r²SCAN+rVV10 predicts that one HF molecule in B-doped silica glass with B/Si = 4/15 (simulated as Si30B8O72) (at one cell's bottleneck, in a ring of 8 Si and 8 O atoms, centred 1.85 Å from the nearest atom of the undisturbed glass, closest contact H to O 1.63 Å, at the transition state) (remark: the glass is a bond-switching model) has a highest harmonic frequency from the guest-only partial Hessian of 3500 1/cm, a 2nd largest harmonic wavenumber of the guest species with the host immobilized of 790 1/cm, a 3rd highest harmonic normal-mode frequency of the gas species with the glass network fixed of 670 1/cm, a 4th highest harmonic normal-mode frequency of the gas species with the glass network fixed of 240 1/cm and a 5th highest harmonic normal-mode frequency of the gas species with the glass network fixed of 230 1/cm.